Compound, Space group, Case, Method, Remark, Result
ordered Sn0.5Ge0.3Si0.2, "Cm, no. 8", -, rSCAN, -, density of states within about 0.4 eV of the Fermi level 0.054 states/eV per atom
ZnSiO3, "Cm, no. 8", "neutral vacancy on the Zn sublattice (4-fold site), 40-atom supercell, elemental reference states", PBE, "doubtful: the cells may differ in a second way, such as a distortion that only some of them made, so their differences needn't come from the stated change", formation energy 2.60 eV